Within r2SCAN, the F_i–O_i pair in Si (charge +1, C1 but nearly Cs symmetry, local vibrational mode: the highest of 3, an asymmetric Si-O-Si stretch) is found to have an isotope shift of the harmonic wavenumber (¹⁸O in place of ¹⁶O at the defect's O) of -46.7 cm-1 and an isotope shift of the harmonic wavenumber (³⁰Si in place of ²⁸Si at a Si 1.61 Å from the defect's O) of -5.2 cm-1. The C_O–S_O pair in monoclinic HfO2 (P21/c, monoclinic) (charge +1, at a 3-fold site of O, C1 symmetry, local vibrational mode: the only one, shared by the defect's C and S) was studied in r2SCAN (remark: its lab check passed, but had no case like this; may lie within the host's longitudinal optical band), where its isotope shift of the harmonic wavenumber (³⁴S in place of ³²S at the defect's S) equals -4.7 cm-1.